At the r2SCAN meta-GGA level, an In atom (bonded to 5 O at 2.03 to 2.37 Å) in amorphous In-Ga-Zn oxide (In:Ga:Zn = 3:2:1) (defect-free, quenched sample 3) (remark: such values missed their lab check, which had only other elements; a learned potential made the glass) shows a quadrupole coupling constant C_Q of ¹¹⁵In of 180 MHz and an EFG asymmetry parameter η of 0.39.
At the LAK on r2SCAN geometries level, an In atom (bonded to 5 O; 2.74 Å from the defect) at interstitial H (charge +1; as a hydroxyl; nearest metals Zn at 2.2 Å, Zn at 2.4 Å, Zn at 2.4 Å, Zn at 2.7 Å and In at 2.7 Å) in amorphous In-Zn-O with In:Zn = 1:5 (remark: such values missed their lab check, which had only other elements; a learned potential made the glass; includes a lasting rearrangement of the glass) shows a quadrupole coupling constant C_Q of ¹¹⁵In of -224 MHz.
According to HSE06 on r2SCAN geometries, an In atom (neighbours O at 2.05, 2.12, 2.16, 2.18 and 2.20 Å; nearest metal In at 3.17 Å; 2.13 Å from the defect) at an O vacancy (charge +2; the missing O was bonded to 4 In; nearest metals In at 2.1 Å, In at 2.1 Å, In at 2.6 Å, In at 3.0 Å and In at 3.5 Å) in In2O3 in the amorphous state (remark: such values missed their lab check, which had only other elements; a learned potential made the glass) has a quadrupole coupling constant C_Q of ¹¹⁵In of 221 MHz and an EFG asymmetry parameter η of 0.82.
At the r2SCAN meta-GGA level, an In atom (with a share of the trapped electrons; neighbours O at 2.21, 2.21, 2.24 and 2.50 Å; H at 2.03 Å; nearest metal Ga at 2.71 Å; 1.71 Å from the defect) at an O vacancy with one H 2.1 Å away (charge -1; as H on metal; the missing O was bonded to 1 In and 2 Ga; the metals nearest to the vacant site are Ga at 1.4 Å, In at 1.7 Å, Ga at 2.5 Å, Ga at 3.4 Å and Ga at 3.4 Å) in amorphous In-Ga-O with In:Ga = 1:1 (remark: such values missed their lab check, which had only other elements; a learned potential made the glass; the structure isn't a minimum in HSE06; metals trap two of the electrons, and in HSE06 such forms are almost never as stable as charge +1) shows a quadrupole coupling constant C_Q of ¹¹⁵In of -246 MHz and an EFG asymmetry parameter η of 0.80.
At the r2SCAN meta-GGA level, an In atom (bonded to 5 O; to 4 O without the defect; 3.18 Å from the defect) at an O vacancy holding one H (charge +1; as H on metal; the missing O was bonded to 1 In and 2 Zn; nearest metals Zn at 1.7 Å, Zn at 1.7 Å, Zn at 2.8 Å, In at 3.0 Å and In at 3.3 Å) in amorphous In-Ga-Zn-O (In:Ga:Zn = 1:1:4) (remark: such values missed their lab check, which had only other elements; a learned potential made the glass; includes a lasting rearrangement of the glass) shows a quadrupole coupling constant C_Q of ¹¹⁵In of 223 MHz and an EFG asymmetry parameter η of 0.49.
According to HSE06 on r2SCAN geometries, an In atom (with a share of the trapped electrons; neighbours O at 2.10, 2.12, 2.15 and 2.16 Å; nearest metal In at 2.80 Å; 2.28 Å from the defect) at an O vacancy (charge 0; the missing O was bonded to 3 In; nearest metals In at 1.7 Å, In at 2.3 Å, In at 2.5 Å, In at 3.0 Å and In at 3.2 Å) in amorphous In-Zn-O with In:Zn = 2:1 (remark: such values missed their lab check, which had only other elements; a learned potential made the glass; the structure isn't a minimum in HSE06; the sign means little, as η is near 1) has a quadrupole coupling constant C_Q of ¹¹⁵In of -103 MHz and an EFG asymmetry parameter η of 0.93.
At the HSE06 on r2SCAN geometries level, an In atom (bonded to 6 O at 2.15 to 2.35 Å) in amorphous In-Zn oxide (In:Zn = 5:1) (defect-free, quenched sample 3) (remark: such values missed their lab check, which had only other elements; a learned potential made the glass) shows a quadrupole coupling constant C_Q of ¹¹⁵In of 110 MHz.
According to r2SCAN meta-GGA, an In atom (bonded to 5 O; 3.99 Å from the defect) at an O vacancy (charge +2; the missing O was bonded to 3 Ga; nearest metals Ga at 2.4 Å, Ga at 2.8 Å, Ga at 2.9 Å, Ga at 3.2 Å and Ga at 3.3 Å) in amorphous In-Ga-Zn oxide (In:Ga:Zn = 1:4:1) (remark: such values missed their lab check, which had only other elements; a learned potential made the glass; includes a lasting rearrangement of the glass) has a quadrupole coupling constant C_Q of ¹¹⁵In of 105 MHz and an EFG asymmetry parameter η of 0.41.
According to r2SCAN meta-GGA, an In atom (bonded to 5 O at 2.07 to 2.22 Å) in amorphous In-Ga oxide (In:Ga = 2:1) (defect-free, quenched sample 3) (remark: such values missed their lab check, which had only other elements; a learned potential made the glass) has a quadrupole coupling constant C_Q of ¹¹⁵In of -161 MHz and an EFG asymmetry parameter η of 0.36.
According to HSE06 on r2SCAN geometries, an In atom (bonded to 6 O; 3.02 Å from the defect) at an O vacancy holding two H (charge +2; as one H on metal and a hydroxyl; the missing O was bonded to 3 In and 1 Ga; nearest metals Ga at 1.8 Å, In at 2.2 Å, In at 2.5 Å, In at 2.8 Å and In at 3.6 Å) in amorphous In-Ga-Zn-O (In:Ga:Zn = 10:1:1) (remark: such values missed their lab check, which had only other elements; a learned potential made the glass; includes a lasting rearrangement of the glass) has a quadrupole coupling constant C_Q of ¹¹⁵In of -172 MHz.
According to HSE06 on r2SCAN geometries, an In atom (bonded to 4 O at 2.04 to 2.14 Å) in amorphous In-Ga-O with In:Ga = 3:1 (defect-free, quenched sample 6) (remark: such values missed their lab check, which had only other elements; a learned potential made the glass) has a quadrupole coupling constant C_Q of ¹¹⁵In of 365 MHz.
According to HSE06 on r2SCAN geometries, an In atom (neighbours O at 2.07, 2.14, 2.17 and 2.23 Å; H at 1.97 Å; nearest metal Zn at 3.22 Å; 1.97 Å from the defect) at an O vacancy holding one H (charge +1; as H on metal; the missing O was bonded to 2 In and 1 Ga; nearest metals In at 2.1 Å, In at 2.3 Å, Ga at 2.7 Å, Zn at 3.0 Å and Ga at 3.2 Å) in amorphous In-Ga-Zn-O (In:Ga:Zn = 2:1:3) (remark: such values missed their lab check, which had only other elements; a learned potential made the glass; includes a lasting rearrangement of the glass) has a quadrupole coupling constant C_Q of ¹¹⁵In of 236 MHz and an EFG asymmetry parameter η of 0.18.
According to r2SCAN meta-GGA, an In atom (bonded to 6 O; 2.65 Å from the defect) at interstitial H (charge +1; as a hydroxyl; nearest metals Zn at 2.4 Å, In at 2.6 Å, In at 2.7 Å, Zn at 2.9 Å and Zn at 3.0 Å) in amorphous In-Ga-Zn-O (In:Ga:Zn = 1:1:2) (remark: such values missed their lab check, which had only other elements; a learned potential made the glass) has a quadrupole coupling constant C_Q of ¹¹⁵In of 209 MHz and an EFG asymmetry parameter η of 0.59.
According to r2SCAN meta-GGA, an In atom (bonded to 4 O at 2.01 to 2.10 Å) in amorphous In-Zn oxide (In:Zn = 1:3) (defect-free, quenched sample 5) (remark: such values missed their lab check, which had only other elements; a learned potential made the glass) has a quadrupole coupling constant C_Q of ¹¹⁵In of 285 MHz and an EFG asymmetry parameter η of 0.67.
At the HSE06 on r2SCAN geometries level, an In atom (bonded to 6 O; 3.75 Å from the defect) at an O vacancy holding two H (charge 0; as two H on metals; the missing O was bonded to 2 In, 1 Ga and 1 Zn; nearest metals In at 2.0 Å, In at 2.2 Å, Ga at 2.3 Å, Zn at 2.8 Å and Ga at 3.3 Å) in amorphous In-Ga-Zn oxide (In:Ga:Zn = 3:1:2) (remark: such values missed their lab check, which had only other elements; a learned potential made the glass; includes a lasting rearrangement of the glass) shows a quadrupole coupling constant C_Q of ¹¹⁵In of 374 MHz.
At the LAK on r2SCAN geometries level, an In atom (bonded to 5 O; 2.89 Å from the defect) at interstitial H (charge +1; as a hydroxyl; nearest metals Ga at 2.3 Å, In at 2.6 Å, In at 2.7 Å, In at 2.9 Å and In at 2.9 Å) in amorphous In-Ga-Zn-O (In:Ga:Zn = 2:3:1) (remark: such values missed their lab check, which had only other elements; a learned potential made the glass) shows a quadrupole coupling constant C_Q of ¹¹⁵In of 213 MHz.